Simulation summary

[transition-state theory on rev-vdW-DF2//r2SCAN+rVV10] amorphous HfO₂ with 6.7 OH/nm², reaction GaCl3 → GaCl2* + Cl* at a full inhibitor layer of aniline (bound by aniline + OH* → C6H6N* + H2O; 4.2 per nm²), at a gas pressure of 10 Pa, in a 1.19 nm² simulation cell (remark: not checked against measurements; from a constrained structure, not a true saddle; one patch of a glass that a learned potential made; the constraint may raise the top; with estimated vibrations): base-10 logarithm of the unimolecular rate constant from the adsorbed state in s⁻¹ at 250 °C = 0.9
[transition-state theory on r2SCAN+rVV10] bare Cu(111), bis(hexafluoroacetylacetonato)copper adsorbed on a full inhibitor layer of aniline (bound by aniline → C6H6N* + ½ H2; 5.4 per nm²), less one molecule per cell,, 1.48 nm² cell, gas at 10 Pa (remark: not checked against measurements; crowded by its periodic images; with estimated vibrations): log10 of the equilibrium fractional coverage by the intact molecule at 250 °C, ignoring reactions = -6.6
[transition-state theory on rev-vdW-DF2//r2SCAN+rVV10] bare Ru(0001), reaction [C6H5O3P]H* + Ru(EtCp)2 → [C6H5O3P]Ru(EtCp)* + EtCpH (Ru(EtCp)2 = bis(ethylcyclopentadienyl)ruthenium) at a full inhibitor layer of phenylphosphonic acid (bound by PhPO3H2 → PC6H6O3* + ½ H2; 1.9 per nm²), 1.57 nm² cell, gas at 10 Pa (remark: not checked against measurements; from a constrained structure, not a true saddle; with estimated vibrations): activation energy for reaction out of the adsorbed state from the Arrhenius equation at 250 °C = 0.79 eV, base-10 logarithm of the unimolecular rate constant from the adsorbed state in s⁻¹ at 250 °C = 5.2, log10 of the reverse rate constant in s⁻¹ at 250 °C = 8.8, log10 of the forward rate per site in s⁻¹ at 250 °C, ignoring the reverse reaction = 0.0
[transition-state theory on r2SCAN+rVV10] Ge(100)-(2×1) with H-Ge-Ge-H surface dimers (one H per dimer atom), reaction Ge-H* + aniline → Ge-NHPh* + H2, at a gas pressure of 10 Pa, in a 1.28 nm² simulation cell (remark: this method missed its lab check on sticking probabilities; a lower path may exist; with estimated vibrations): activation energy for reaction out of the adsorbed state from the Arrhenius equation at 250 °C = 1.94 eV, log10(ν / s⁻¹) of the reaction out of the adsorbed state at 250 °C = 11.4, base-10 logarithm of the unimolecular rate constant from the adsorbed state in s⁻¹ at 250 °C = -7.3, log10 of the reverse rate constant in s⁻¹ at 250 °C = -2.9, log10 of the probability of reaction per gas-surface collision at 250 °C = -20.7
[transition-state theory on r2SCAN+rVV10] wurtzite CoO(0001) with 5.7 bridging OH per nm² (a model of cobalt's native oxide), MoO2Cl2 adsorbed on a full inhibitor layer of aniline (bound by aniline + OH* → C6H6N* + H2O; 3.6 per nm²), less one molecule per cell,, 1.40 nm² cell, gas at 10 Pa (remark: not checked against measurements; with estimated vibrations): log10 of the equilibrium fractional coverage by the intact molecule at 400 °C, ignoring reactions = 0.0
[transition-state theory on optB88-vdW//r2SCAN+rVV10] clean TiN(100), reaction [C6H6N]* + TiI4 → I* + [C6H6N]TiI3* at a full inhibitor layer of aniline (bound by aniline → C6H6N* + ½ H2; 4.5 per nm²), less one molecule per cell,, at a gas pressure of 10 Pa, in a 1.78 nm² simulation cell (remark: not checked against measurements; with estimated vibrations): base-10 logarithm of the unimolecular rate constant from the adsorbed state in s⁻¹ at 400 °C = 6.2
[transition-state theory on HSE06-D3(BJ)//r2SCAN+rVV10] Si(100)-(2×1), with one H on each dimer atom, carrying the product of Si-H* + Ru(cymene)(chd) → Si-Ru(cymene)(chd·H)*, reaction Ru(cymene)(chd·H)* + H2 → RuH(cymene)* + chd·H2, at a gas pressure of 10 Pa, in a 1.18 nm² simulation cell (remark: not checked against measurements; a lower path may exist; the precursor's own reaction is doubtful; the saddle may be that of another motion): activation energy for reaction out of the adsorbed state from the Arrhenius equation at 250 °C = 1.06 eV, base-10 logarithm of the unimolecular rate constant from the adsorbed state in s⁻¹ at 250 °C = 2.0, log10 of the reverse rate constant in s⁻¹ at 250 °C = 2.9, log10 of the probability of reaction per gas-surface collision at 250 °C = -9.9
[r2SCAN+rVV10] bare Mo(110), MoF6 adsorbed on a full inhibitor layer of butylphosphonic acid (bound by BuPO3H2 → PC4H10O3* + ½ H2; 5.9 per nm²), less one molecule per cell,, 1.54 nm² cell (remark: not checked against measurements; the adsorbed precursor is ionized, so this holds only at about one per cell; the reference layer relaxed to a lower form): molecular E_ads, negative for exothermic adsorption = -2.15 eV
[transition-state theory on HSE06-D3(BJ)//r2SCAN+rVV10] Si0.5Ge0.5(100), with OH on each dimer's Si and H on its Ge, on alternate sides of the row, reaction MoOCl4 → MoOCl3* + Cl* (opening one of the surface's Si-Ge bonds), 1.22 nm² cell, gas at 10 Pa (remark: r2SCAN+rVV10 missed its lab check on sticking probabilities; a lower path may exist; an electron probably moves on adsorption; one random arrangement of the alloy; the product can fall back, so it assumes a further step that takes 1 s; the saddle covers only part of the step; the saddle may be that of another motion; with estimated vibrations): log10(r_net / s⁻¹) per site at 150 °C, competing reactions neglected = -1.9, log10(r_net / s⁻¹) per site at 250 °C, competing reactions neglected = -1.8, log10(r_net / s⁻¹) per site at 350 °C, competing reactions neglected = -1.7, log10(r_net / s⁻¹) per site at 450 °C, competing reactions neglected = -1.8
[optB88-vdW//r2SCAN+rVV10] bare TiSi₂ (C54) (001), reaction Ru(acac)3 → C15H20O6Ru* + H* (by C-H scission; Ru(acac)3 = tris(acetylacetonato)ruthenium), 1.57 nm² supercell (remark: not checked against measurements; other bonds change too; the slab has a lower form): reaction energy with the products still adsorbed, referenced to the separated reactants = -5.61 eV
[transition-state theory on optB88-vdW//r2SCAN+rVV10] OH-terminated disordered RuO₂ layer on Ru(0001) at 3.8 OH/nm², modelling native ruthenium oxide, reaction O-H* + Ti(NMe2)4 → O-Ti(NMe2)3* + HNMe2 (Ti(NMe2)4 = tetrakis(dimethylamido)titanium), at a gas pressure of 10 Pa, in a 1.57 nm² simulation cell (remark: r2SCAN+rVV10 missed its lab check on sticking probabilities; a structure isn't fully relaxed; includes a change of the surface's moments; includes a rearrangement of the surface; its electronic state is in doubt; one patch of a glass that a learned potential made): log10(r_net / s⁻¹) per site at 150 °C, competing reactions neglected = 4.2, log10(r_net / s⁻¹) per site at 250 °C, competing reactions neglected = 4.2, log10(r_net / s⁻¹) per site at 350 °C, competing reactions neglected = 4.1, log10(r_net / s⁻¹) per site at 450 °C, competing reactions neglected = 4.1
[transition-state theory on HSE06-D3(BJ)//r2SCAN+rVV10] a-MoO₃ with 4.1 OH/nm² (Mo native oxide model), reaction Ru(EtCp)2 → C14H17Ru* + H* (by C-H scission; Ru(EtCp)2 = bis(ethylcyclopentadienyl)ruthenium) at a full inhibitor layer of aniline (bound by aniline + OH* → C6H6N* + H2O; 2.7 per nm²), less one molecule per cell,, at a gas pressure of 10 Pa, in a 1.46 nm² simulation cell (remark: not checked against measurements; from a constrained structure, not a true saddle; one patch of a glass that a learned potential made; with estimated vibrations): base-10 logarithm of the unimolecular rate constant from the adsorbed state in s⁻¹ at 250 °C = 0.5
[transition-state theory on r2SCAN+rVV10] θ-phase TaN(0001) capped by one monolayer of NH in the next N positions, reaction N-H* + MoO2Cl2 → N-MoO2Cl* + HCl, at a gas pressure of 10 Pa, in a 0.89 nm² simulation cell (remark: not checked against measurements; a structure isn't fully relaxed; with estimated vibrations): Arrhenius-form activation energy for release of the gaseous product from the surface at 250 °C = 0.26 eV, log10 of the product desorption prefactor in s⁻¹ (250 °C) = 15.2, log10 of the desorption rate constant of the gaseous product in s⁻¹ at 250 °C = 12.7
[transition-state theory on rev-vdW-DF2//r2SCAN+rVV10] amorphous Al2O3 with 7.2 OH per nm², reaction O-H* + MoCl5 → O-MoCl4* + HCl at a full inhibitor layer of trimethoxy(phenyl)silane (bound by SiPh(OMe)3 + H* → SiC8H11O2* + CH4O; 1.8 per nm²), less one molecule per cell,, 1.11 nm² cell, gas at 10 Pa (remark: not checked against measurements; one patch of a glass that a learned potential made; the slab has a lower form; with estimated vibrations): activation energy for reaction out of the adsorbed state from the Arrhenius equation at 400 °C = 0.65 eV, base-10 logarithm of the unimolecular rate constant from the adsorbed state in s⁻¹ at 400 °C = 8.3, log10 of the reverse rate constant in s⁻¹ at 400 °C = 8.7, log10 of the probability of reaction per gas-surface collision at 400 °C = -0.1
[rev-vdW-DF2//r2SCAN+rVV10] bare tungsten(110), reaction MoO2(acac)2 → C10H13MoO6* + H* (by C-H scission; MoO2(acac)2 = bis(acetylacetonato)dioxomolybdenum) at a full inhibitor layer of butanethiol (bound by BuSH → C4H9S* + ½ H2; 6.1 per nm²), 1.48 nm² supercell (remark: not checked against measurements; from a constrained structure, not a true saddle): energy of the transition state with respect to the separated reactants = 6.00 eV, energy barrier with respect to the adsorbed state = 6.60 eV, transition-state destabilization by the inhibitor (positive if raised), inhibited minus uninhibited surface at their respective best sites = 11.42 eV
[transition-state theory on rev-vdW-DF2//r2SCAN+rVV10] bare (001) surface of tetragonal β-Mo₂N-type W₂N, reaction Hf(NMe2)4 → Hf(NMe2)3* + NMe2* (Hf(NMe2)4 = tetrakis(dimethylamido)hafnium), at a gas pressure of 10 Pa, in a 1.46 nm² simulation cell (remark: this method missed its lab check on sticking probabilities; its electronic state is in doubt; the product can fall back, so it assumes a further step that takes 1 s; the saddle may be that of another motion; the slab has a lower form; with estimated vibrations): log10(r_net / s⁻¹) per site at 150 °C, competing reactions neglected = -2.2, log10(r_net / s⁻¹) per site at 250 °C, competing reactions neglected = -1.9, log10(r_net / s⁻¹) per site at 350 °C, competing reactions neglected = -1.6, log10(r_net / s⁻¹) per site at 450 °C, competing reactions neglected = -1.4
[r2SCAN+rVV10] methylated amorphous SiO2 (a model of SiOCH), with 2.8 Si-CH3 and 1.4 OH per nm², carrying the product of Mo(CO)6 → Mo(CO)5* + CO, reaction Mo(CO)5* + H2 → Mo(CO)5(H2) (which leaves the surface), 1.45 nm² supercell (remark: one patch of a glass that a learned potential made; the slab may have a lower form): dTS(Mo–H) of the bond formed in the reaction = 2.82 Å, dTS(Mo–O) of the bond cleaved in the reaction = 3.10 Å, lower limit of the transition-state imaginary frequency = 137 cm^-1, zero-point correction to the TS energy referenced to the separated reactants = 0.07 eV
[transition-state theory on optB88-vdW//r2SCAN+rVV10 (no better than guessing on published processes)] bare Mo(110) versus α-cristobalite SiO2(101) with 4.9 OCH3 per nm², initial uptake of MoCl5 with no inhibitor, gas-phase precursor at a pressure of 10 Pa (remark: r2SCAN+rVV10 missed its lab check on sticking probabilities; first steps on ideal surfaces, not a film's selectivity; the limits are for a further step that takes 1 s or no time; this approach missed its lab check on selectivity; uptake on Mo(110) may be too high; uptake on methoxylated cristobalite may be too low): lower limit of log10 of the uptake rate on Mo(110) over that on methoxylated cristobalite (250 °C) = 10.6, lower limit of log10 of the uptake rate on Mo(110) over that on methoxylated cristobalite (400 °C) = 9.6, lower limit of log10 of the uptake rate on Mo(110) over that on methoxylated cristobalite (550 °C) = 8.9, upper limit of log10 of the uptake rate on Mo(110) over that on methoxylated cristobalite (250 °C) = 29.3, upper limit of log10 of the uptake rate on Mo(110) over that on methoxylated cristobalite (400 °C) = 27.0, upper limit of log10 of the uptake rate on Mo(110) over that on methoxylated cristobalite (550 °C) = 25.6
[transition-state theory on optB88-vdW//r2SCAN+rVV10] bare CoSi2(111), ending in a Si-Co-Si trilayer, reaction Hf(NMe2)4 → Hf(NMe2)3* + NMe2* (Hf(NMe2)4 = tetrakis(dimethylamido)hafnium) at a full inhibitor layer of aniline (bound by aniline → C6H6N* + H*; 3.6 per nm²), less one molecule per cell,, 1.10 nm² cell, gas at 10 Pa (remark: not checked against measurements; from a constrained structure, not a true saddle; the product can fall back, so it assumes a further step that takes 1 s; with estimated vibrations): log10(r_net / s⁻¹) per site at 150 °C, competing reactions neglected = -36.9, log10(r_net / s⁻¹) per site at 250 °C, competing reactions neglected = -33.9, log10(r_net / s⁻¹) per site at 350 °C, competing reactions neglected = -31.8
[transition-state theory on optB88-vdW//r2SCAN+rVV10] hydroxylated (1̄11) surface of monoclinic ZrO₂, with 4.5 bridging OH groups per nm², reaction Zr(NMe2)4 → Zr(NMe2)3* + NMe2* (Zr(NMe2)4 = tetrakis(dimethylamido)zirconium) at a full inhibitor layer of acetylacetone (enol) (bound by Hacac + OH* → C5H7O2* + H2O; 3.0 per nm²), at a gas pressure of 10 Pa, in a 1.33 nm² simulation cell (remark: not checked against measurements; from a constrained structure, not a true saddle; with estimated vibrations): base-10 logarithm of the unimolecular rate constant from the adsorbed state in s⁻¹ at 250 °C = -31.8